Calculated properties

r2SCAN+rVV10 predicts that the KSc3O5(101) surface (Pnma) has a surface energy per unit area of 1.01 J/m^2. DFT-r2SCAN predicts that the (332) surface of Na3LuF6 (Ia-3) (remark: perhaps lowered by a distortion) has a surface energy per unit area of 0.55 J/m^2. DD-RSH-CAM with spin-orbit coupling gives CsAgHfSe2S (Pnma) a calculated bandgap of 2.01 eV. DFT-r2SCAN gives CsHf6Zr3N12 (P31m) a V/N of 16.1 Å³ per atom.